Calculated properties

Calculations on PbHg4S3Se2 in I4mm with GGA-PBEsol yield an average volume per atom of 22.6 Å^3/atom.